Computed values

Compound, System, Functional, Remark, Binding energy of the complex for Ti_Hf (q = 0) + O_i (q = +2) → (Ti_Hf-O_i) (q = +2) (energy released on pairing) [eV]
ferroelectric orthorhombic HfO2, Ti–O complex (Ti_Hf–O_i), HSE, the host may rearrange around O_i(+2), 0.58